We ran GFN1-xTB (tight binding) on TiMo2SnSe8 (No. 12) (-2% [001] uniaxial strain) (remark: doubtful: it relaxed to a cell whose proportions differ from the given one's by over 8%) and found that its average DOS within approximately ±0.4 eV of the Fermi level is 0.840 states/eV per atom, its ΔE vs. the undeformed cell is 1.092 meV atom⁻¹ and its uniaxial stress σ (positive in tension) is -0.857 GPa.
We ran DFT (LDA) on GaB12C2 (No. 166) (remark: doubtful: the average over energy may be far from the value at the Fermi level itself, and can even change the other way) and found that its average DOS within approximately ±0.4 eV of the Fermi level is 0.126 states/eV per atom.
We ran DFT (LDA) on AlB7P8 (No. 44) and found that its average DOS within approximately ±0.4 eV of the Fermi level is 0.054 states/eV per atom.
We ran DFT-PBE on In (C2/m) and found that its average DOS within approximately ±0.4 eV of the Fermi level is 0.497 states/eV per atom and its maximum phonon frequency at Γ (simulation cell) is 110.6 cm^-1.
When TaRuO4 (P21/c) is calculated with DFT (r2SCAN) (remark: doubtful), the average DOS within approximately ±0.4 eV of the Fermi level is 0.331 states/eV per atom and the spin polarisation near the Fermi level is -83.59 %.
When NbRu3O8 (No. 148) (-1.2% [1-100] uniaxial strain) is calculated with DFT-PBEsol, the average DOS within approximately ±0.4 eV of the Fermi level is 0.669 states/eV per atom.
When Ti2Sn2S5Se3 (No. 6) is calculated with rev-vdW-DF2, the average DOS within approximately ±0.4 eV of the Fermi level is 0.302 states/eV per atom.
We ran RPBE on CoMn2O4 (Fd-3m) (remark: not the ground state) and found that its average DOS within approximately ±0.4 eV of the Fermi level is 0.525 states/eV per atom, its spin polarisation near the Fermi level is -97.64 % and its largest atomic spin magnetic moment is 2.238 μB.